Computed values

MgZn5O6 (space group P3m1) by DFT (PBE) → volume 12.4 Å³ per atom